Within r2SCAN, CoZrSi (Pnma) is found to have an elastic shear modulus of 96 GPa and a Young modulus of 241 GPa.